Simulation summary

At the r²SCAN+rVV10 level, the etch step F2(g) → F (on a further Si) + F (on the site's own Si and its neighbour Si), with the surface's Si-Si parted (the first reaction of F2 near the Si-O back bond of (*O)(*Si)(*SiF)SiF; O inserted in one of its back bonds) on (2×1)-reconstructed Si(100) carrying one F on every dimer atom (in-plane supercell area: 1.18 nm2) shows a zero-point correction to the activation barrier from the adsorbed state of -0.01 eV, a ZPVE correction to the saddle-point energy relative to isolated reactants of 0.01 eV, a ZPE contribution to the adsorption energy of the unreacted adsorbed state of 0.02 eV and a zero-point energy correction to the reaction energy, from separated reactants to product of 0.06 eV.
At the r²SCAN+rVV10 level, the ligand transfer F* + Zn(CH3)2 → CH3* + ZnF(CH3), which hands CH3 to a top Si atom (originally bonded to 3 O and 1 F) on α-cristobalite SiO2(101) with 4.9 F per nm² (1.63 nm² cell) shows a zero-point correction to the activation barrier from the adsorbed state of 0.00 eV, a ZPVE correction to the saddle-point energy relative to isolated reactants of 0.03 eV, a ZPE contribution to the adsorption energy of the unreacted adsorbed state of 0.03 eV and a ZPVE correction to ΔE_rxn (separated products relative to separated reactants) of 0.03 eV.
According to r²SCAN+rVV10, the reaction BH3(g) → BH2* + H* (dissociative adsorption; BH2 goes to the Si atom and H to the Ge atom) at the two atoms of one dimer (bare Si and bare Ge) on clean Si0.5Ge0.5(001)-(2×1) strained to Si (−2.0%) (2.36 nm² simulation cell) (remark: one random arrangement of the alloy) has a zero-point energy correction to the activation energy from the adsorbed state of -0.04 eV, a ΔE_ZPE of the TS with respect to the separated reactants of 0.04 eV, a change in the pre-reaction adsorption energy on including ZPE of 0.08 eV and a zero-point energy correction to the reaction energy from the separated reactants to the product of 0.06 eV.